Simulation summary

- LuSc5Au6Sb8 (P1): r2SCAN+rVV10 bulk modulus 95 GPa
- huntite-type yttrium gallium borate: r2SCAN+rVV10 bulk modulus 201 GPa
- K2Cu3(SeO3)4 (P-1): r2SCAN+U bulk modulus 29 GPa
- Li2Ca6Sc4O11 (No. 164): r2SCAN meta-GGA bulk modulus 114 GPa
- half-Heusler ThPtSn: r2SCAN meta-GGA bulk modulus 117 GPa
- Cs2Te3 (No. 36): r2SCAN+rVV10 bulk modulus 14 GPa
- Sr4Ga6O12Te (No. 217): r2SCAN meta-GGA bulk modulus 80 GPa
- LuRuSi3 (No. 107): r2SCAN meta-GGA bulk modulus 133 GPa
- KAuS (No. 63): r2SCAN+rVV10 bulk modulus 22 GPa
- BeInAlS4 (I-4): r2SCAN meta-GGA bulk modulus 52 GPa
- CaCo2O4 (No. 10): r2SCAN+rVV10 bulk modulus 169 GPa
- BaZnP2Se6 (No. 4): GGA-PBEsol bulk modulus 20 GPa
- SrSn3 (No. 166): r2SCAN meta-GGA bulk modulus 29 GPa
- Ca4ScN3 (No. 166): r2SCAN meta-GGA bulk modulus 50 GPa
- NiSb2 (Pnnm): r2SCAN meta-GGA bulk modulus 96 GPa
- CsBa2NiO4 (No. 127): r2SCAN+U bulk modulus 59 GPa